DFT results

* CuPt-ordered InP0.5As0.5 in R3m, under uniaxial strain of +1% in the [0001] direction, other dimensions fixed: PBE0 calculated direct band gap 1.163 eV